| Formula | Symmetry | System | Functional | Result |
|---|---|---|---|---|
| stannite-type copper cobalt tin sulphide | - | (001) slab, terminated by half a layer of Cu over 2 S, from the bulk band edges | HSE06 | ionization potential (IP) 5.58 eV |
| tetragonal Cu2BeSnS4 | I-42m, tetragonal | V(Cu) | DD-RSH-CAM | (0/1-) level relative to the valence band maximum 0.08 eV; (0/1-) level's depth below the conduction band minimum 1.45 eV |